formula, space group, case, theory, remark, result
PbBiInTe4, I-4m2, -, r2SCAN, -, crystallographic density Dx 6.952 g/cm^3; mean nearest-neighbour distance 3.013 Å; a-axis lattice constant 6.325 Å; c-axis length 12.44 Å; In-site bond length averaged over the 2 nearest neighbours 2.911 Å
AgSbS2, R3m, -, PBEsol, -, frequency of the lowest Γ-point optical mode (negative values denote imaginary frequencies) 32.35 cm⁻¹
VSeTe, -, two-dimensional crystal, r²SCAN+rVV10, -, computed band gap 0.46 eV
Cu2Al2HfSnO8, Imm2, -, r2SCAN, -, crystallographic density Dx 6.517 g/cm^3; mean nearest-neighbour distance 1.956 Å; a-axis lattice constant 5.850 Å; unit cell dimension b 5.880 Å; Al-site bond length averaged over the 6 nearest neighbours 1.943 Å
Hf3V2S2Se8, P3m1, -, optB88-vdW, -, density of states N(E) averaged over approximately EF ± 0.4 eV 0.409 states/eV per atom; spin polarization near EF 61.18 %; max. atomic spin moment ms 1.229 μB
ordered WS0.25Se1.75, P3m1, (0001) plane strained biaxially by -1.2%, PBE0@PBE, -, computed band gap 1.82 eV
TaNb3VN5, R3m, external pressure of 6 GPa, PBEsol, -, V/N 9.9 Å³/atom
InAlPSb, R3m, external pressure of 3 GPa, MACE-MPA-0 (machine-learned potential), -, V/N 26.6 Å³/atom
Sr3LaSi8, R32, -, PBE, -, computed band gap 0.00 eV
SrZnSn2O6, R3, -, PW91+U, doubtful, hole conductivity effective mass (directional harmonic mean) 3.209 mₑ
GaAlNP, Cm, (010) plane strained biaxially by -3%, HSE06@PBE, -, computed lowest direct bandgap 1.219 eV
Na6CdCl8, Fm-3m, -, PBE+D3, -, formation energy -1.94 eV/atom
InTe, C2/m, (001) plane strained biaxially by +1.5%, PBE+D3(BJ), -, largest Te–ligand distance in the first coordination shell 2.956 Å; strain along the (001) plane normal -2.663 %
WVSi, I4mm, -, PBE, -, V/N 14.0 Å³/atom
Ge4SSe3, Pm, -, r²SCAN+rVV10, -, computed lowest direct bandgap 1.115 eV
ordered Hf0.5Zr0.5Se2, P-3m1, "ε_biax = +2.25% in the (0001) plane, all other strains zero", PBE+D3(BJ), -, frequency of the lowest Γ-point optical mode (negative values denote imaginary frequencies) 23.98 cm⁻¹